r2SCAN+rVV10 run on triclinic C₈H₈O₄F₂ [P1̄, triclinic] finished: bulk modulus K = 17 GPa